First-principles data

1. a-SiO2 with a surface OH coverage of 4.1 per nm², reaction O-H* + MoCl5 → O-MoCl4* + HCl at a full inhibitor layer of butyltrihydroxysilane (bound by Si(nBu)(OH)3 + H* → SiC4H11O2* + H2O; 2.8 per nm²), less one molecule per cell,, A = 1.45 nm² per cell: optB88-vdW//r2SCAN+rVV10 (remark: not checked against measurements; one patch of a glass that a learned potential made; the slab has a lower form) transition-state energy (relative to the separated reactants) -0.27 eV, activation barrier (from the adsorbed state) 1.27 eV, shift of the transition-state energy by the inhibitor (inhibited less uninhibited surface, each at its best site) 0.35 eV, reaction energy (from the separated reactants to the adsorbed products) -0.53 eV, reaction energy (from the separated reactants to the separated products) -0.03 eV
2. amorphous InGaZnO4, O atom (of a hydroxyl; neighbours Zn at 1.91 Å (which has 4 O), Ga at 2.13 Å (5 O), In at 2.31 Å (6 O); H at 0.979 Å; 0.98 Å from the defect) at interstitial H (charge +1; as a hydroxyl; nearest metals Zn at 2.2 Å, In at 2.5 Å, In at 2.6 Å, Ga at 2.6 Å and In at 2.7 Å): LAK with a full core hole on r2SCAN geometries (remark: such values missed their lab check; a learned potential made the glass) shift of the onset of the O K-edge absorption (relative to the same atom without the defect) 2.17 eV, shift of the centroid of the O K-edge absorption (relative to the same atom without the defect) 0.74 eV
3. cubic InAs (space group F-43m), Zn incorporated on the In sublattice, -1 charge state, 1 × 10²⁰ defects per cm³, excluding phonon scattering by free carriers: HSE06 (partly with r2SCAN force constants) + T-matrix and Boltzmann transport (remark: the same calculation in r2SCAN missed its lab check on dopants that give free carriers; the defect's scattering is probably a little low; the change in the bonds probably reaches beyond the atoms calculated) reduction of the lattice thermal conductivity at 300 K 14 %, added thermal resistivity at 300 K 6.0 m K/kW
4. adsorbate-free (111) surface of CoSi2 with Si/Co/Si as its top three atomic layers, Si atom (in Cl5Si2; bonded to 3 Cl and Si) of reacted Si2Cl6 (split into Cl5Si2 (on Co) and Cl (on Co and Si)), adsorbed at a surface density of 0.91 × 10¹⁴ per cm²: r2SCAN ΔSCF on r2SCAN+rVV10 geometries (remark: not checked against measurements; other products may be lower) core-level Si 2p3/2 binding-energy shift (relative to Si bonded to 3 Cl and Si in gaseous Si2Cl6, after adding the adsorbate-free surface's work function) -2.24 eV, initial-state part of the Si 2p3/2 shift (relative to Si bonded to 3 Cl and Si in gaseous Si2Cl6, after adding the adsorbate-free surface's work function) -0.44 eV, final-state (screening) part of the Si 2p3/2 shift (relative to Si bonded to 3 Cl and Si in gaseous Si2Cl6, after adding the adsorbate-free surface's work function) -1.80 eV